DFT-PBEsol run on MnRu₂Al₅ (I4/mmm) finished: ΔHf = -0.5 eV/atom
DFT-r2SCAN run on hexagonal Laves phase MgIr₂ finished: DOS within ~0.4 eV of EF = 0.691 states/eV per atom
SevenNet-l3i5 (machine-learned potential) run on In₃Se (R3̄m) (remark: doubtful: it relaxed to a cell whose proportions differ from the given one's by over 8%) finished: ΔHf = -0.2 eV/atom
DFT-HSE06 run on RuPtP (F4̄3m), (110) face, d_slab = 3.9 Å finished: DOS within ~0.2 eV of EF = 0.709 states/eV per atom
r²SCAN+D3(BJ) run on SiSbSe₃ (R3̄) finished: C33 = 29.02 GPa, C44 = 8.67 GPa, ν_VRH = 0.279
HSE12s run on NpTe (Fm3̄m), (110) face, d_slab = 8.6 Å finished: calculated band gap = 0.0 eV
DFT-PBEsol run on W₃FeS₄ (P1̄) finished: ΔHf = -0.4 eV/atom
HISS run on CaAu4Ag2 (I4/mmm) finished: DOS within ~0.2 eV of EF = 0.249 states/eV per atom
DFT-r2SCAN run on RuPd₅GeSi₂ (Amm2), (110) face, d_slab = 3.5 Å finished: calculated band gap = 0.0 eV
DFT-HSE06 run on CuAgIn₂Sb₂S₈ (Imm2) finished: DOS within ~0.4 eV of EF = 0.253 states/eV per atom, E_mix (ref. AgInSbS₄ and CuInSbS₄, both Imma) = 4.948 meV per atom
HISS run on Ta₄CN (C2/m), (010) face, d_slab = 7.7 Å (remark: doubtful: it includes the strain energy of another functional's geometry) finished: surface energy σ = 3.6 J/m²
r²SCAN-L run on MgYCo₂Cu₂ (Imm2) (remark: doubtful: the cell and its end members may not have kept one structure) finished: E_mix (ref. MgYCu₄ and MgYCo₄, both F4̄3m) = 6.297 meV per atom
DFT-PBEsol run on YbFeGe (C2/m), (010) face, d_slab = 4.1 Å finished: average nearest-neighbour interatomic distance = 2.420 Å, slab thickness d between the centres of the outermost atoms = 2.307 Å, minimum atomic pair distance r_min = 2.203 Å
DFT-PBEsol run on Ir₂CoGa₄ (R3̄m), Rh_Ir, 1 in every 8 substituted finished: substitutional energy = -0.4 eV
DFT-PBEsol run on ScZr₃Zn₈ (P3m1), neutral Sc_Zr (next to 12 Zn and 4 Zr), 36-atom cell, chemical potentials of the pure elements finished: ΔEf = 0.0 eV
DFT-r2SCAN run on Pd₅Ni₇ (C2/m), (100) face, d_slab = 17.5 Å finished: average nearest-neighbour interatomic distance = 2.510 Å, slab thickness d between the centres of the outermost atoms = 16.30 Å, minimum atomic pair distance r_min = 2.440 Å
DFT-r2SCAN run on SrIrRh₂Ga₄ (R3̄m) finished: cell parameter a = 4.208 Å, unit-cell edge length c = 27.95 Å
MACE-MPA-0 (machine-learned potential) run on Mn₂Pd₃ (I4/mmm) (remark: not the ground state) finished: wavenumber of the lowest-lying optical phonon at the Brillouin zone centre (negative if imaginary) = 100.3 cm-1
DFT-r2SCAN run on YSc₂Te₄ (C2/m), (001) face, d_slab = 6.4 Å finished: average nearest-neighbour interatomic distance = 2.740 Å, slab thickness d between the centres of the outermost atoms = 5.735 Å, minimum atomic pair distance r_min = 2.628 Å
DFT-HSE06 run on Zr₂NbSi₂ (P4/mbm), (101) face, d_slab = 11.4 Å finished: work function φ = 3.6 eV
DFT-PBEsol run on Rh₂AsSb (P2₁/c), (001) face, d_slab = 8.7 Å finished: work function φ = 4.7 eV
DFT-HSE06 run on Nb₅Cr₄Fe (P4/mmm), (110) face, d_slab = 4.3 Å finished: work function φ = 4.3 eV
optB88-vdW run on GeSe (Imm2), (100) surface, 11.3 Å film (remark: doubtful: it includes the strain energy of another functional's geometry) finished: surface energy σ = 0.5 J/m²
GAM run on Sc4Zn3Si (R-3m), (10-10) surface, 6.7 Å film finished: work function φ = 3.4 eV